DFT results

r2SCAN+rVV10 predicts that an F atom (bonded to In of the surface) of reacted F2 (split into F (on P) and F (on In)) on bare InP(110) (coverage 0.68 per nm²) (remark: other products may be lower) has a F–In(surf) bond length of 1.98 angstrom and a Δz above the uppermost heavy atom of the adsorbate-free surface of 1.2 angstrom.
r2SCAN+rVV10 gives a surface F atom (bonded to In of the adsorbate; 1.1 Å below the adsorbate-free surface's top heavy atom) beside reacted InMe3 (split into C2H6FIn (with F from the slab, with no bond to the surface) and CH3 (on Si)) on F/Si(100)-(2×1) (1 ML, one F per dimer atom) (coverage 0.85 per nm²) (remark: other products may be lower) a substrate–adsorbate bond distance d(F–In) of 2.11 angstrom.